First-principles data

M-phase (P21/c) Hf0.5Zr0.5O2 (010) film with 6 layers of metal ions and vacuum on both sides, interleaved Hf and Zr planes, top and bottom surfaces each with 2 H2O adsorbed per 27 Å² cell | r2SCAN+rVV10 (remark: not checked against measurements) | layer-averaged cation Bader charge (cation layer 1 from the surface, mean of top and bottom) 2.69 e | layer-averaged cation Bader charge (cation layer 2 from the surface, mean of top and bottom) 2.66 e | layer-averaged cation Bader charge (cation layer 3 from the surface, mean of top and bottom) 2.66 e
freestanding (100)-oriented tetragonal HfO2 (P42/nmc) thin film with a thickness of 8 cation layers, 1 adsorbed H2O per face per 37 Å² surface unit cell, indices based on a 3.6 × 3.6 × 5.2 Å unit cell | r2SCAN+rVV10 (remark: not checked against measurements; it may have no barrier to the lower form; sensitive to the arrangement of H; only metastable) | average cation Bader charge in cation layer 1 (counted from the surface with the higher vacuum level) 2.62 e | average cation Bader charge in cation layer 2 (counted from the surface with the higher vacuum level) 2.65 e | average cation Bader charge in cation layer 3 (counted from the surface with the higher vacuum level) 2.68 e | average cation Bader charge in cation layer 4 (counted from the surface with the higher vacuum level) 2.67 e | average cation Bader charge in cation layer 5 (counted from the surface with the higher vacuum level) 2.68 e | average cation Bader charge in cation layer 6 (counted from the surface with the higher vacuum level) 2.67 e
free-standing ZrO2 slab (parent phase: polar orthorhombic Pca21, orientation: (011), cation layers: 8), c as polar axis, both surfaces N-substituted, each with 1 × 2 N replacing 1 × 3 O per 38 Å² | r2SCAN+rVV10 (remark: not checked against measurements; it may have no barrier to the lower form; only metastable) | layer-averaged cation Bader charge (cation layer 1, numbered from the positive face of the polarisation) 2.45 e | layer-averaged cation Bader charge (cation layer 2, numbered from the positive face of the polarisation) 2.59 e | layer-averaged cation Bader charge (cation layer 3, numbered from the positive face of the polarisation) 2.65 e | layer-averaged cation Bader charge (cation layer 4, numbered from the positive face of the polarisation) 2.68 e | layer-averaged cation Bader charge (cation layer 5, numbered from the positive face of the polarisation) 2.68 e | layer-averaged cation Bader charge (cation layer 6, numbered from the positive face of the polarisation) 2.62 e
8-cation-layer brookite TiO2(010) slab in vacuum, indices in the a, b, c = 9.2, 5.4, 5.1 Å setting, adsorbate-free | r2SCAN+rVV10 (remark: not checked against measurements) | layer-averaged cation Bader charge (cation layer 1 from the surface, mean of top and bottom) 2.26 e | layer-averaged cation Bader charge (cation layer 2 from the surface, mean of top and bottom) 2.33 e | layer-averaged cation Bader charge (cation layer 3 from the surface, mean of top and bottom) 2.35 e | layer-averaged cation Bader charge (cation layer 4 from the surface, mean of top and bottom) 2.35 e